Computed values

Task: estimate the HSEsol result for the (10-11) face of rhombohedral Ru2Pt3 (No. 166) (slab thickness = 9.4 Å).
Answer: workfunction 5.20 eV

Q: What does HSE06 hybrid DFT give for Cr replacing Te in paratellurite (TeO2) (sublattice concentration 1/8)?
A: The a is 4.907 angstrom, the lattice parameter c is 7.708 angstrom, the mean dopant–neighbour distance over the 4 closest atoms is 1.771 angstrom and the change in cell volume per atom is 0.340 %.

Task: estimate the optPBE-vdW result for Cd5HgS3Te2Se (Cm) (remark: doubtful: it includes the strain energy of another functional's geometry).
Answer: formation energy per atom -0.50 eV atom⁻¹

Task: estimate the r2SCAN+rVV10 result for a neutral W vacancy in hexagonal WNi2 (No. 191) (36 atoms/cell).
Answer: DOS within ~0.4 eV of EF 1.059 states/eV per atom

Q: What does r2SCAN meta-GGA give for a neutral P-on-As antisite in Ga3PAsSb (P-4m2) (24-atom cell, from the pure elements)?
A: The ΔEf is -0.04 eV.

Q: What does SevenNet-l3i5+D3(BJ) (machine-learned potential) give for monoclinic SnSeS (No. 7)?
A: The formation energy per atom is -0.34 eV atom⁻¹.

Q: What does vdW-DF3-opt2 give for Al replacing Pd in pyrite-type PdSe2 (sublattice concentration 1/8)?
A: The energy of substitution is -0.55 eV.

Task: estimate the MGGAC result for cubic Ra2ScPtO6 (No. 225).
Answer: DOS within ~0.4 eV of EF 0.581 states/eV per atom

Task: estimate the rev-vdW-DF2 result for As replacing Te (next to 3 Sb) in trigonal GeBi2Sb2Te7 (No. 164) (sublattice concentration 1/21).
Answer: a 4.316 angstrom, lattice parameter c 23.68 angstrom, mean dopant–neighbour distance over the 3 closest atoms 2.790 angstrom and change in cell volume per atom -1.507 %

Task: estimate the DFT (PBEsol) result for monoclinic BaCaPdO3 (No. 15).
Answer: volume 15.1 A^3/atom

Q: What does r2SCAN+D3(BJ) give for a nanosheet of monoclinic TaMo2Se6 (No. 8) (1-layer)?
A: The energy of cleavage is 0.49 J/m².

Task: estimate the DFT-LDA result for Mg substituting for Zn (site 1 of 3) in CaZn11 (I41/amd) (1 in 22).
Answer: DOS within ~0.4 eV of EF 0.204 states/eV per atom

Task: estimate the vdW-DF2 result for tetragonal Rh2CoAl3 (No. 123).
Answer: net magnetization 0.05 μB/atom

Q: What does r2SCAN+D3(BJ) give for a neutral O vacancy (site 1 of 4) in monoclinic LiSb3O8 (No. 14) (48-atom supercell, elemental reference states)?
A: The ΔEf is 3.60 eV.

Task: estimate the DFT (PBEsol) result for the (100) surface of YScInN3 (P4/nmm) (9.9 Å film).
Answer: surface energy 2.04 J/m²

Q: What does HSE06 hybrid DFT give for a neutral Ag vacancy in cubic Ag3InTiSe4 (No. 215) (36-atom supercell, elemental reference states) (remark: doubtful: it includes the strain energy of another functional's geometry)?
A: The ΔEf is 1.48 eV.